| formula | space group | case | method | remark | result |
|---|---|---|---|---|---|
| 4H-SiC | - | phosphorus–beryllium complex (P_C–Be_Si), 4H polytype, charge 0, spin 1/2, on the hexagonal site of Si and the quasi-cubic site of C, about C1 symmetry, nucleus: C with 1 Be at 1.85 Å and 3 Si at 1.86 to 1.88 Å, 2.91 Å from the atom with the most spin | HSE06 | - | ¹³C Fermi contact term a 36.6 MHz; b(¹³C) (where A∥ = a + 2b) 18.5 MHz; spin-up minus spin-down electron count in the atom's Voronoi cell 0.183 electrons; local s-channel spin population (PAW-sphere projection) 0.008 electrons; site-projected net spin of p character (PAW sphere) 0.104 electrons |
| GaN | P63mc | ordered alloy with Al substituting for 1 of 8 Ga atoms, WZ structure, P3m1 Ga7AlN8 cell, charge state q = 0, tension ∥ [0001], other σ_ij = 0 | r2SCAN | on a k-mesh that may miss the band edges | calculated HOMO–LUMO gap under 0% tensile strain (zero if the dopant introduces carriers) 2.60 eV; calculated HOMO–LUMO gap under 1% tensile strain (zero if the dopant introduces carriers) 2.51 eV; calculated HOMO–LUMO gap under 2.5% tensile strain (zero if the dopant introduces carriers) 2.36 eV; calculated HOMO–LUMO gap under 5% tensile strain (zero if the dopant introduces carriers) 2.09 eV; calculated HOMO–LUMO gap under 7.5% tensile strain (zero if the dopant introduces carriers) 1.79 eV; calculated HOMO–LUMO gap under 10% tensile strain (zero if the dopant introduces carriers) 1.49 eV |
| zinc-blende GaAs | - | palladium replacing gallium (Pd_Ga), spin magnetic moments of 2 and 3 μB in charge states +1 and 0, respectively | r2SCAN | the spin is unsure; this method missed its lab check | (1+/0) donor level above the valence band 0.07 eV; (1+/0) donor level below the conduction band 0.89 eV |
| solid Ga2(tmeda)(Me)6 | - | molecular crystal, space group P21/c, Z = 2 in the primitive cell | r2SCAN+rVV10//rev-vdW-DF2 | the same calculation in rev-vdW-DF2 missed its lab check on differences between like compounds; melting and decomposition are ignored; a very soft mode may overstate the entropy and pressure | log10 of the vapor pressure in Pa at 50 °C -1.3; log10 of the vapor pressure in Pa at 100 °C 1.3 |
| amorphous In-Ga-Zn-O (In:Ga:Zn = 1:2:1) | - | Ga atom (bonded to 4 O; 3.33 Å from the defect) at interstitial H (charge -1; as a hydroxyl; nearest metals Ga at 2.4 Å, Ga at 2.5 Å, In at 3.1 Å, Ga at 3.3 Å and Ga at 3.3 Å) | HSE06 on r2SCAN geometries | such values missed their lab check; a learned potential made the glass; metals trap two of the electrons, and in HSE06 such forms are almost never as stable as charge +1; includes a lasting rearrangement of the glass | ⁷¹Ga C_Q 17.3 MHz |
| β-Si3N4 | - | silicon–magnesium complex (Si_N–Mg_Si), lowest-energy configuration for each charge state | HSE06 | the supercell may bias an open shell's anisotropy; not checked against measurements | ΔE^f (q = 0, hydrostatic, ΔV/V_0 = -1.5%) 158 meV; ΔE^f (q = 0, hydrostatic, ΔV/V_0 = +1.5%) -170 meV; change in defect formation energy at -2% biaxial strain in the (001) plane for charge state 0 626 meV; change in defect formation energy at +2% biaxial strain in the (001) plane for charge state 0 -746 meV; change in defect formation energy at -1% strain under uniaxial stress along [100] for charge state 0, most favorable orientation 56 meV; change in defect formation energy at +1% strain under uniaxial stress along [100] for charge state 0, most favorable orientation -170 meV |
| bismuth adatom on zinc (0001) | - | - | transition-state theory on r2SCAN+rVV10 | this method missed its lab check on barriers; only a scale, as the barrier is under 3 kT | k_hop per path along the easiest direction (T = 250 °C) 1.4e+11 s⁻¹; k_hop per path along the easiest direction (T = 400 °C) 2.4e+11 s⁻¹ |
| neutral hydrolysis of the Hf–N bond of Hf(OH)3-NH2 (a model cluster for the oxidized hafnium nitride surface) in water | - | 3 extra explicit H2O, pure water, hydrolysis reaction | r2SCAN-D4/SMD//B3LYP-D4 | this method missed its lab check; the change with temperature is unreliable; the metal has fewer neighbors than in many solids, so may react far more easily than its film; the metal may hold too few waters; ωB97M-V's barriers on metals are below measured ones | log10 of the pseudo-first-order Eyring rate constant per bond in s⁻¹ at 80 °C in pure water 5.9; log10 of the pseudo-first-order Eyring rate constant per bond in s⁻¹ at 160 °C in pure water 7.1 |